Crystal, Space group, System, Theory, Ionization energy [eV]
(101)-oriented Ruddlesden-Popper Al2La2O7Sr surface, I4/mmm, "outermost layer AlO, subsurface O, from the bulk band edges", hybrid DFT (HSE06), 6.69
(001)-oriented O4TiV surface, C2/m, "outermost layer O, subsurface VO, from the bulk band edges", hybrid DFT (HSE06), 8.20
(001)-oriented Ca2GaMoO6 surface, P2_1/c, "outermost layer 2 O, subsurface GaMo, from the bulk band edges", hybrid DFT (HSE06), 5.36
(001)-oriented AlLa2S6Sc surface, P2_1/c, "outermost layer a half-occupied layer of La2S2, subsurface 2 S, ScAl, 2 S and La2S2, from the bulk band edges", hybrid DFT (HSE06), 5.43
(010)-oriented Al2O5Ti surface, Cmc2_1, "outermost layer O (out of AlO2), subsurface Ti, O, O, Al, AlO (out of AlO2) and 2 O, from the bulk band edges", DFT (r2SCAN), 9.59
PbAl2O4, Ama2, "(010) surface, ending in Pb over 2 O, from the bulk band edges", hybrid DFT (HSE06), 6.66
NaBr·2H2O, P21/c, "(100) surface, ending in 2 H over Br, from the bulk band edges", r²SCAN+rVV10, 6.60
(001)-oriented O4VZr surface, C2/m, "outermost layer O, subsurface O and ZrV, from the bulk band edges", r²SCAN+U, 6.44